Simulation summary

CsCu<sub>3</sub>TiSe<sub>4</sub> (P2<sub>1</sub>/m) by r2SCAN+rVV10 → net magnetization 0.0 μB/atom
Ga<sub>2</sub>GeTe (I-42d) by perturbation theory (r2SCAN) → clamped-ion permittivity ε<sub>∞</sub> used for AMSET transport calculations 13.8
Ca<sub>3</sub>Re<sub>4</sub>Ge<sub>4</sub> (I-43m) by r2SCAN, intrinsic part, bands filled at 300 K → spin Hall conductivity (r2SCAN) -66 ħ/e S/cm, r2SCAN spin Hall conductivity with spin polarization parallel to the spin current 0 ħ/e S/cm
MgMnCr4O8 (F-43m), (100) surface by r2SCAN+U → surface formation energy 1.6 J/m^2
NbO<sub>2</sub>I (Pnma) by r2SCAN+D4 → V/N 20 Å3/atom
ThB<sub>6</sub> (Pm-3m) by r2SCAN → electron-phonon resistivity at 300 K 7 μΩ-cm
Sr<sub>2</sub>GeSe<sub>2</sub>S<sub>2</sub> (Ama2) by Boltzmann equation in r2SCAN → proportion of κ<sub>L</sub> due to wave-like phonon tunnelling at 300 K (Boltzmann equation, r2SCAN) 14.45 %, ratio of κ<sub>L</sub> in the most conductive direction to that in the least conductive at 300 K (Boltzmann transport, r²SCAN) 1.03, r2SCAN BTE phonon thermal conductivity κ<sub>ph</sub> in the direction of poorest heat conduction at 300 K 0.90 W/mK, mean fractional phonon linewidth at T = 300 K from r²SCAN Boltzmann transport calculations 2.82 %, r2SCAN direction-averaged lattice thermal conductivity κ<sub>L</sub> at 300 K 0.918 W/mK
Rh3Sn (P63/mmc) by r2SCAN, harmonic → maximum phonon frequency (r2SCAN) 239 1/cm, lowest r2SCAN vibrational frequency among modes that double the unit cell (negative for an imaginary mode) 61 1/cm, ω<sub>upper</sub>/ω<sub>lower</sub> of the lowest phonon gap (r2SCAN, 1 if none) 1, 1D u<sub>rms</sub>(Sn) at 0 K (r2SCAN) 0.0336 angstrom, average vibrational frequency of Sn (r2SCAN) 143 1/cm, mean force constant of Sn (r2SCAN) 156 N/m